At the RPBE level, a (116)-oriented surface of BaCu2Sb2 in I4/mmm (remark: on (116), O next to Ba and Cu, H to Ba, Cu and Sb) shows an energy of H2O's fragments side by side in RPBE of 0.03 eV.
According to DFT (r2SCAN), MnCoB3 in Cmcm has a formation energy of -0.3 eV/atom.
According to RPBE, a (101)-oriented surface of La3Pt2Cu in Pnma (remark: on (101), with the saddle 0.60 eV below the gas) has a barrier to splitting gaseous N2 in RPBE of 0.00 eV.
At the DFT (r2SCAN) level, a (110)-oriented surface of Sc2OsZn in Fm-3m shows a work function of 3.8 eV.
At the DFT (r2SCAN) level, a (11-20)-oriented surface of ScMgAl in P6_3/mmc shows a work function of 4.0 eV.
At the DFT (r2SCAN) level, the (11-20) surface of BiSbTe3 in R3m shows an adsorption energy of CO by r2SCAN of -0.13 eV.
At the the study of a defect (r2SCAN+rVV10, against HSE06's band edges) level, Nb on Te's site in Ga7Te10 in R32 shows a defect's formation energy in mid-gap, under the growth that favours it of 4.00 eV.
According to r2SCAN+rVV10, a (0001)-oriented surface of Ca2Bi2Te5 in P-3m1 has an ionization energy of 5.8 eV.
At the DFT (r2SCAN) level, TaVI6 in P-31m shows a calculated band gap of 0.2 eV.
According to DFT (r2SCAN), Dy3OsSi3 in C2/m has a shear modulus of 73 GPa and a Young's modulus of 179 GPa.
According to r2SCAN+rVV10, Er2MgS4 in Fd-3m has a formation energy of -2.2 eV/atom.
At the r2SCAN+rVV10 level, Hg5SeS4 in R3m shows a shear modulus of 13 GPa and a Young's modulus of 36 GPa.
According to hybrid DFT (HSE06), Sr2ZnTeO6 in C2/m (remark: or more) has a least vertical distance from the electrons' band to the next, near its edge, in HSE06 of 3 eV.
According to DFT (r2SCAN), SrLaAl in P6_3/mmc has a density of 4.28 g/cm³, an energy above competing phases of 72 meV/atom, a cohesive energy of 3.34 eV/atom and a states at Fermi level of 0.23 per eV per atom.
At the r2SCAN+rVV10 level, the (10-10) surface of Ti2ZnN in P63/mmc shows a work function of 3.6 eV.
At the r2SCAN+rVV10 level, Ag2In2SiS6 in Cc shows a formation energy of -0.6 eV/atom.